First-principles data

formula, space group, system, functional, remark, bulk elastic modulus [GPa]
BaCa5ZrO8, Immm, -, MACE-MPA-0 (machine-learned potential), -, 90
MnFePtPd, Imm2, -, PBEsol, -, 177
MoFeGa, I4mm, -, PBEsol, doubtful, 226
TaNi3, Pmmn, -, PET-OMat-S (machine-learned potential), -, 223
Pd5PbGe, P4/mmm, -, r2SCAN, -, 150
ScSiO, R-3m, -, HSE06, -, 124
SrMg2Sb2O8, P-3, -, MACE-MPA-0 (machine-learned potential), -, 62
HfPdAgAl, F-43m, -, r2SCAN, -, 151
Hf2Pt2S3Se5, P3m1, -, PET-MAD-S 1.6+D3(BJ) (machine-learned potential), -, 40
Zn4O3Se, I-42m, on the lattice of Zn4O3S, PBEsol, -, 138
BaCaPb, P4/nmm, -, HISS, -, 27
Li3TaNb2Co3Al3, Cc, -, PBEsol, -, 137
beta1-potassium hexafluorouranate(IV), -, -, PET-OMat-S (machine-learned potential), -, 45
Ca4Zn2N2BiSb, P4/mmm, -, MACE-MPA-0 (machine-learned potential), -, 57
Cd2Zn4S3Se3, P3m1, -, PET-MAD-S 1.6+D3(BJ) (machine-learned potential), -, 63
Zn4C, Pm-3m, -, PBEsol, -, 94